Simulation summary

compound, symmetry, theory, result
Nb2RuPd, P4/mmm, DFT (r2SCAN), mean Bader basin volume (Nb) 13.9 Å³; mean Bader basin volume (Ru) 18.1 Å³; mean Bader basin volume (Pd) 17.6 Å³
β-potassium ditelluride, -, r²SCAN+rVV10, mean Bader basin volume (K) 23.7 Å³; mean Bader basin volume (Te) 56.1 Å³
As3Se5Y8, R-3m, DFT (r2SCAN), mean Bader basin volume (Y) 16.0 Å³; mean Bader basin volume (As) 33.0 Å³; mean Bader basin volume (Se) 32.3 Å³
CuInS2 (copper indium sulfide), P3m1, DFT (r2SCAN), mean Bader basin volume (Cu) 14.3 Å³; mean Bader basin volume (In) 19.1 Å³; mean Bader basin volume (S) 25.9 Å³
BiLaMgSn, Pmmm, r²SCAN+rVV10, mean Bader basin volume (La) 24.1 Å³; mean Bader basin volume (Mg) 11.0 Å³; mean Bader basin volume (Sn) 37.2 Å³; mean Bader basin volume (Bi) 39.3 Å³
Fe14GeMo, Cmmm, DFT (r2SCAN), mean Bader basin volume (Mo) 14.4 Å³; mean Bader basin volume (Fe) 11.7 Å³; mean Bader basin volume (Ge) 14.9 Å³
Cl3H6O6Rb3Te, R-3c, DFT (r2SCAN), mean Bader basin volume (Rb) 28.5 Å³; mean Bader basin volume (H) 1.9 Å³; mean Bader basin volume (Te) 8.5 Å³; mean Bader basin volume (Cl) 36.7 Å³; mean Bader basin volume (O) 17.5 Å³
C5H5CuIN3O, C2/c, r²SCAN+rVV10, mean Bader basin volume (Cu) 14.0 Å³; mean Bader basin volume (C) 8.7 Å³; mean Bader basin volume (O) 18.7 Å³; mean Bader basin volume (N) 15.9 Å³; mean Bader basin volume (H) 4.8 Å³; mean Bader basin volume (I) 41.7 Å³
YBiFe6(BO3)8, P2, r²SCAN+U, mean Bader basin volume (Y) 12.8 Å³; mean Bader basin volume (Bi) 17.1 Å³; mean Bader basin volume (Fe) 7.6 Å³; mean Bader basin volume (B) 1.5 Å³; mean Bader basin volume (O) 13.2 Å³
Ir3Ti5, P63/mcm, DFT (r2SCAN), mean Bader basin volume (Ti) 10.6 Å³; mean Bader basin volume (Ir) 24.5 Å³
Pd2SeTe3, C2/m, r²SCAN+rVV10, mean Bader basin volume (Pd) 17.2 Å³; mean Bader basin volume (Te) 30.6 Å³; mean Bader basin volume (Se) 26.0 Å³
KNa5H6, C2/m, DFT (r2SCAN), mean Bader basin volume (K) 21.1 Å³; mean Bader basin volume (Na) 10.2 Å³; mean Bader basin volume (H) 18.5 Å³
CuIr2Zn8, Immm, DFT (r2SCAN), mean Bader basin volume (Ir) 20.4 Å³; mean Bader basin volume (Cu) 13.2 Å³; mean Bader basin volume (Zn) 12.7 Å³
AuRh2Sc6, Immm, DFT (r2SCAN), mean Bader basin volume (Sc) 14.4 Å³; mean Bader basin volume (Rh) 29.3 Å³; mean Bader basin volume (Au) 38.2 Å³
Al4Co2Ni, R-3m, DFT (r2SCAN), mean Bader basin volume (Co) 23.6 Å³; mean Bader basin volume (Ni) 15.4 Å³; mean Bader basin volume (Al) 6.6 Å³
Cr3Ni6Rh2, P-1, DFT (r2SCAN), mean Bader basin volume (Cr) 10.1 Å³; mean Bader basin volume (Ni) 11.6 Å³; mean Bader basin volume (Rh) 14.8 Å³
AlGe2La5, I4/mcm, DFT (r2SCAN), mean Bader basin volume (La) 28.1 Å³; mean Bader basin volume (Al) 38.2 Å³; mean Bader basin volume (Ge) 30.9 Å³
Fe3NbNi12, P4/mmm, DFT (r2SCAN), mean Bader basin volume (Nb) 11.9 Å³; mean Bader basin volume (Fe) 10.2 Å³; mean Bader basin volume (Ni) 11.3 Å³
ZrTe2, P63mc, r²SCAN+rVV10, mean Bader basin volume (Zr) 15.0 Å³; mean Bader basin volume (Te) 40.0 Å³
O6Rb3TmY2, C2/m, DFT (r2SCAN), mean Bader basin volume (Rb) 22.7 Å³; mean Bader basin volume (Tm) 12.7 Å³; mean Bader basin volume (Y) 12.8 Å³; mean Bader basin volume (O) 15.9 Å³
FePdPtV, I-4m2, DFT (r2SCAN), mean Bader basin volume (V) 9.9 Å³; mean Bader basin volume (Fe) 11.3 Å³; mean Bader basin volume (Pd) 16.0 Å³; mean Bader basin volume (Pt) 19.1 Å³
Co2HfPd, P4/mmm, DFT (r2SCAN), mean Bader basin volume (Hf) 12.3 Å³; mean Bader basin volume (Co) 13.2 Å³; mean Bader basin volume (Pd) 17.3 Å³
Br9Cs3RbV2, C2/m, r²SCAN+U+rVV10, mean Bader basin volume (Cs) 39.8 Å³; mean Bader basin volume (Rb) 26.7 Å³; mean Bader basin volume (V) 11.3 Å³; mean Bader basin volume (Br) 38.2 Å³
Cl6TeTl2, Fm-3m, r²SCAN+rVV10, mean Bader basin volume (Tl) 31.3 Å³; mean Bader basin volume (Te) 16.4 Å³; mean Bader basin volume (Cl) 28.5 Å³
RuAu3Zn6, P21/m, DFT (r2SCAN), mean Bader basin volume (Ru) 17.2 Å³; mean Bader basin volume (Au) 19.8 Å³; mean Bader basin volume (Zn) 12.0 Å³
Au2Cs2K2O, C2/m, DFT (r2SCAN), mean Bader basin volume (Cs) 37.7 Å³; mean Bader basin volume (K) 23.6 Å³; mean Bader basin volume (Au) 52.0 Å³; mean Bader basin volume (O) 20.4 Å³
Br6NaSr2Tl, R3, r²SCAN+rVV10, mean Bader basin volume (Na) 10.1 Å³; mean Bader basin volume (Tl) 33.3 Å³; mean Bader basin volume (Sr) 19.7 Å³; mean Bader basin volume (Br) 44.5 Å³
AsBa2BiMg, Cmc21, r²SCAN+rVV10, mean Bader basin volume (Ba) 31.5 Å³; mean Bader basin volume (Mg) 8.9 Å³; mean Bader basin volume (Bi) 56.4 Å³; mean Bader basin volume (As) 51.7 Å³
CePt2Ge2, P4/nmm, DFT (r2SCAN), mean Bader basin volume (Ce) 20.3 Å³; mean Bader basin volume (Pt) 22.5 Å³; mean Bader basin volume (Ge) 15.2 Å³
Co2S3Ta, P21/m, r²SCAN+rVV10, mean Bader basin volume (Co) 11.4 Å³; mean Bader basin volume (Ta) 12.4 Å³; mean Bader basin volume (S) 23.3 Å³
CaCo2F6, P-31m, r²SCAN+U, mean Bader basin volume (Ca) 12.0 Å³; mean Bader basin volume (Co) 9.1 Å³; mean Bader basin volume (F) 14.6 Å³
InLa4Zn3, R-3m, DFT (r2SCAN), mean Bader basin volume (La) 26.0 Å³; mean Bader basin volume (Zn) 27.4 Å³; mean Bader basin volume (In) 35.0 Å³